DFT results

Ta₇Ni [#139], pressurized to 4.5 GPa by EAM (force field) => cell volume per atom 17 Å³/atom